Computed values

## YAlSc4N6 [Cm, no. 8]
PBE results
E_mix (ref. YSc2N3 and AlSc2N3, both C2/m): 11.27 meV atom⁻¹